Computed values

PbCu₂O₂ in C2/c, no. 15 | HSE06 | net magnetic moment μ: 0.00 μ_B/atom
Sr₂HgZn₂(PO₄)₂(TeO₃)₂ in P2₁/c, no. 14 | r²SCAN+rVV10 | E_f: -2.12 eV/atom
CuIn₂PSe₂ in I-4m2, no. 119, neutral missing Cu atom | r²SCAN+rVV10 | total magnetic moment change ΔM upon vacancy formation: 0.00 μ_B
YHf2B6 in P6/mmm | r2SCAN | E_f: -0.90 eV/atom
ScTi in Pbcm, no. 57, (100)-oriented surface | r²SCAN+rVV10 | E_vac − E_F: 2.97 eV
SnSb₄Te₇ in P-3m1, no. 164 | r²SCAN+rVV10 | shear modulus of elasticity: 22 GPa | E: 54 GPa
Zn₂Fe(PO₄)₂ in P-3, no. 147 | r²SCAN+U | average volume per atom: 12.1 Å3/atom
Bi₃AuSe₂ in Cmmm, no. 65 | r²SCAN+rVV10 | ρ: 10.09 g/cm3 | ΔE vs. competing phases: 55 meV per atom | crystal binding energy relative to isolated atoms: 3.00 eV/atom | density of states at the Fermi energy: 0.31 per eV per atom
SmMgIn in P-62m, no. 189, (30-31)-oriented surface | r2SCAN | E_vac − E_F: 3.65 eV
Hf₂ZnAl₃ in P6₃/mmc, no. 194 | r2SCAN | computed E_g: 0.00 eV
RbSb in P2₁/c, no. 14 | r²SCAN+rVV10 | shear modulus of elasticity: 7 GPa | E: 17 GPa
CaMgAl in Imma, no. 74, (112)-oriented surface | r2SCAN | γ_surf: 0.90 J/m2